First-principles data

DFT (PBEsol) predicts that a two-dimensional crystal of Hf4Zr2Se7S5 has an E_vac − E_VBM of 5.78 eV.
DFT (PBE) predicts that Al2PSb (11-20) (space group R3m) (film thickness 8.2 Å) has an E_vac − E_VBM of 4.98 eV.
optB88-vdW predicts that GaBSb2 (11-20) (space group P3m1) (film thickness 4.0 Å) has an E_vac − E_VBM of 5.21 eV.
DFT (PBEsol) gives beta-GaAlO3 (001) (film thickness 22.2 Å) an E_vac − E_VBM of 6.69 eV.